DFT results

Calculations on the (109) facet of Ga2AuIr8Ta9Ge7 (space group I-4m2) with r²SCAN (remark: may be polar) yield a surface energy of 2.18 J/m2.
Calculations on the (001) facet of PtFeKO4 (space group P21/m) with r²SCAN+U yield a surface energy of 0.46 J/m2.
Calculations on the (501) facet of ordered CdIn3SnAs0.5P4.5 (space group C2) with r²SCAN+rVV10 yield a surface energy of 0.86 J/m2.
With r²SCAN+rVV10, we obtain for the (102) surface of Cu2Se (space group Pca21) a surface energy of 0.68 J/m2.
With GGA-PBEsol, we obtain for the (10-11) facet of AlNb6Ti (space group R-3m) a surface energy of 2.26 J/m2.
Calculations on the (100) facet of AgNa3GeTe4 (space group P-43n) with r²SCAN+rVV10 (remark: perhaps lowered by a distortion) yield a surface energy of 0.31 J/m2.
With GGA-PBEsol, we obtain for the (312) facet of Bi2La4Sb (space group I-42d) a surface energy of 0.90 J/m2.
Calculations on the (210) surface of Cs3In5F12 (space group Im-3m) with r²SCAN+rVV10 (remark: perhaps lowered by a distortion) yield a surface energy of 0.05 J/m2.
With r²SCAN, we obtain for the (101) surface of PaCoGe (space group Pnma) (no spin) a surface energy of 1.46 J/m2.
Calculations on the (21-31) surface of In3SnO6 (space group R-3) with r²SCAN yield a surface energy of 0.64 J/m2.
With r²SCAN+rVV10, we obtain for the (150) facet of PdYSi2 (space group Cmcm) a surface energy of 1.42 J/m2.
Calculations on the (10-10) facet of Zn2Nb (space group P63/mmc) with r²SCAN yield a surface energy of 2.05 J/m2.
With r²SCAN, we obtain for the (100) facet of Be2ZnO3 (space group Imm2) a surface energy of 1.18 J/m2.
With r²SCAN+rVV10, we obtain for the (101) facet of Cd3SiAs6 (space group Pnn2) (remark: may be polar) a surface energy of 0.61 J/m2.
With r²SCAN, we obtain for the (10-1) facet of Al2GaOsReSi (space group C2) a surface energy of 2.22 J/m2.
With r²SCAN, we obtain for the (010) facet of V3N (space group Cmc21) a surface energy of 2.60 J/m2.
With r²SCAN, we obtain for the (20-1) surface of Sc2S3 (space group C2/m) a surface energy of 0.43 J/m2.
With r²SCAN+rVV10, we obtain for the (001) facet of ordered Mg0.2Hg0.8Se (space group I-4m2) a surface energy of 0.25 J/m2.
With r²SCAN, we obtain for the (112) facet of Sr2Si5N8 (space group Pmn21) (remark: may be polar) a surface energy of 2.07 J/m2.
With r²SCAN, we obtain for the (11-23) facet of Nb3BN (space group R-3) a surface energy of 2.30 J/m2.
With r²SCAN+rVV10, we obtain for the (10-11) facet of SrLiP (space group P63/mmc) (remark: may be polar) a surface energy of 1.14 J/m2.
With GGA-PBEsol, we obtain for the (11-20) facet of BeHfGe (space group P-6m2) a surface energy of 2.23 J/m2.
With r²SCAN+D4, we obtain for the (001) facet of ordered Hf1.5Ti0.5Te (space group P4mm) a surface energy of 0.17 J/m2.
With GGA-PBEsol, we obtain for the (21-30) facet of Hf5Si3B (space group P63/mcm) a surface energy of 2.27 J/m2.